First-principles data

Compound	Space group	System	Functional	Result
tetragonal CoPdZn₂(110) surface	No. 123	6.2 Å film	DFT-r2SCAN	mean distance to the closest neighbouring atom 2.493 Å; slab thickness between the outermost nuclei 4.351 Å; minimum atomic pair distance r_min 2.411 Å
Fe2PtAu	P4/mmm	(110) surface, 5.7 Å film	DFT-PBEsol	mean distance to the closest neighbouring atom 2.623 Å; slab thickness between the outermost nuclei 3.962 Å; minimum atomic pair distance r_min 2.560 Å
orthorhombic ordered Sn₀.₅Ge₀.₅Te	No. 26	2D sheet, 1 layer	r2SCAN+rVV10	mean distance to the closest neighbouring atom 2.794 Å; height difference Δz between the highest and lowest atoms 2.928 Å; a-axis length 4.316 Å; b-axis length 4.631 Å
ScInAlN3	C2/c	(010) surface, 14.0 Å film	DFT-r2SCAN	mean distance to the closest neighbouring atom 2.074 Å; slab thickness between the outermost nuclei 12.62 Å; minimum atomic pair distance r_min 1.936 Å
Mg2C	Fm-3m	(111) surface, 18.8 Å film	DFT-HSE06	mean distance to the closest neighbouring atom 2.343 Å; slab thickness between the outermost nuclei 17.21 Å; minimum atomic pair distance r_min 2.339 Å
YNi2CuGa4	R-3m	(11-20) surface, 8.1 Å film	DFT-r2SCAN	mean distance to the closest neighbouring atom 2.473 Å; slab thickness between the outermost nuclei 6.443 Å; minimum atomic pair distance r_min 2.340 Å
monoclinic La₂AgSi₂(010) surface	No. 12	6.6 Å film	DFT-PBEsol	mean distance to the closest neighbouring atom 2.718 Å; slab thickness between the outermost nuclei 4.583 Å; minimum atomic pair distance r_min 2.344 Å
orthorhombic ordered Sr₀.₅Ca₁.₅Ge(110) surface	No. 26	8.5 Å film	DFT-r2SCAN	mean distance to the closest neighbouring atom 3.004 Å; slab thickness between the outermost nuclei 7.485 Å; minimum atomic pair distance r_min 2.934 Å
orthorhombic MgSc₂In(110) surface	No. 47	7.7 Å film	DFT-r2SCAN	mean distance to the closest neighbouring atom 3.095 Å; slab thickness between the outermost nuclei 5.462 Å; minimum atomic pair distance r_min 3.051 Å
trigonal InGaNAs(112̄0) surface	No. 156	5.6 Å film	DFT-r2SCAN	mean distance to the closest neighbouring atom 2.074 Å; slab thickness between the outermost nuclei 4.566 Å; minimum atomic pair distance r_min 1.842 Å
MgCd2S2Se	Imm2	(100) surface, 8.3 Å film	DFT-HSE06	mean distance to the closest neighbouring atom 2.476 Å; slab thickness between the outermost nuclei 6.622 Å; minimum atomic pair distance r_min 2.405 Å
tetragonal Sc₅GeTe₄(100) surface	No. 87	9.1 Å film	DFT-r2SCAN	mean distance to the closest neighbouring atom 2.746 Å; slab thickness between the outermost nuclei 8.699 Å; minimum atomic pair distance r_min 2.601 Å
tetragonal LaPd₄Ge₂(001) surface	No. 136	3.9 Å film	DFT-r2SCAN	mean distance to the closest neighbouring atom 2.507 Å; slab thickness between the outermost nuclei 2.444 Å; minimum atomic pair distance r_min 2.427 Å
monoclinic W₂Co₃Pt₄(110) surface	No. 12	10.3 Å film	DFT-PBEsol	mean distance to the closest neighbouring atom 2.507 Å; slab thickness between the outermost nuclei 8.934 Å; minimum atomic pair distance r_min 2.395 Å
CaMg2Rh	Pnma	(010) surface, 3.9 Å film	DFT-r2SCAN	mean distance to the closest neighbouring atom 2.600 Å; slab thickness between the outermost nuclei 3.152 Å; minimum atomic pair distance r_min 2.523 Å
tetragonal BaMgO₂(100) surface	No. 129	11.8 Å film	DFT-HSE06	mean distance to the closest neighbouring atom 2.162 Å; slab thickness between the outermost nuclei 9.972 Å; minimum atomic pair distance r_min 1.996 Å
CoCuInBi	Pmc21	(110) surface, 6.4 Å film	DFT-PBEsol	mean distance to the closest neighbouring atom 2.499 Å; slab thickness between the outermost nuclei 5.646 Å; minimum atomic pair distance r_min 2.261 Å
monoclinic CaYCuTe₃(010) surface	No. 11	8.4 Å film	DFT-HSE06	mean distance to the closest neighbouring atom 2.768 Å; slab thickness between the outermost nuclei 7.993 Å; minimum atomic pair distance r_min 2.522 Å
Y4Ag	I4/mmm	(101) surface, 3.5 Å film	DFT-r2SCAN	mean distance to the closest neighbouring atom 3.292 Å; slab thickness between the outermost nuclei 2.647 Å; minimum atomic pair distance r_min 3.247 Å
tetragonal Ba₃Mg₄La(110) surface	No. 123	8.8 Å film	DFT-r2SCAN	mean distance to the closest neighbouring atom 3.545 Å; slab thickness between the outermost nuclei 6.358 Å; minimum atomic pair distance r_min 3.320 Å
hexagonal Ti₂FeAl₃(101̄0) surface	No. 194	4.4 Å film	DFT-PBEsol	mean distance to the closest neighbouring atom 2.467 Å; slab thickness between the outermost nuclei 2.919 Å; minimum atomic pair distance r_min 2.444 Å
tetragonal SrCuIn₃(100) surface	No. 107	4.5 Å film	DFT-r2SCAN	mean distance to the closest neighbouring atom 2.731 Å; slab thickness between the outermost nuclei 2.696 Å; minimum atomic pair distance r_min 2.599 Å
monoclinic La₆P₅S(010) surface	No. 12	6.3 Å film	DFT-r2SCAN	mean distance to the closest neighbouring atom 2.951 Å; slab thickness between the outermost nuclei 4.148 Å; minimum atomic pair distance r_min 2.921 Å
tetragonal TiHfNbC₃(110) surface	No. 107	4.5 Å film	DFT-r2SCAN	mean distance to the closest neighbouring atom 2.147 Å; slab thickness between the outermost nuclei 2.268 Å; minimum atomic pair distance r_min 2.093 Å